Computed values

CdZn4Se4Te (space group R3m), +0.8% biaxial strain in the (11-20) plane
functional: DFT-PBEsol
lowest optical phonon frequency at Γ (imaginary shown as negative): 25.36 1/cm

CdLuNO (space group Pmma, #51)
functional: DFT-r2SCAN
remark: without LO-TO splitting
highest-frequency Γ mode without LO–TO splitting: 534 1/cm

Hf2S3Se3Ti (space group P1, #1)
functional: rVV10
remark: doubtful: the gap is so narrow that the bands may be inverted
electron effective mass m*: 0.60 m₀

F6NO2P (space group C2/m, #12)
functional: DFT (LDA)
ΔEf: -2.08 eV/atom

Li2NaP (space group R3m, #160)
functional: TASK
electron effective mass m*: 0.31 m₀

NiWO4 (space group P-1)
functional: DFT-r2SCAN
remark: not the ground state; doubtful: two programs disagree under PBEsol
net spin moment: 0.33 μB per atom

Ba4FIN2 (space group R-3m, #166)
functional: DFT-PBEsol
remark: without LO-TO splitting
highest-frequency Γ mode without LO–TO splitting: 406 1/cm

NaCl-type MgSe, +1.2% uniaxial strain along [001]
functional: DFT-r2SCAN
lowest optical phonon frequency at Γ (imaginary shown as negative): 157.2 1/cm
relative permittivity εr (electronic contribution, averaged over directions): 5.759
directionally averaged long-wavelength refractive index: 2.400
birefringence Δn (ne − no): 0.008
measured: unstrained MgSe (rock salt, Fm-3m): electronic permittivity 5.9, refractive index 2.44 (at 589 nm)

HgP2 (space group Pna21, #33)
functional: GW (G0W0 from PBE)
theoretical Eg: 1.66 eV

AcCsSe2 (space group P63/mmc, #194), -0.8% biaxial strain in the (11-20) plane
functional: MACE-MPA-0 (machine-learned potential)
energy difference ΔE with respect to the unstrained lattice: 0.777 meV per atom
average in-plane stress (tensile positive): -0.391 GPa

ordered BaYAgS2Te0.5Se0.5 (space group Amm2, #38)
functional: r²SCAN+D3(BJ)-ATM
remark: doubtful: it includes the strain energy of another functional's geometry
ΔEf: -1.82 eV/atom

hexagonal BaBr2, +3% uniaxial strain along [1-100], other dimensions held
functional: DFT-HSE06
theoretical lowest direct bandgap: 4.942 eV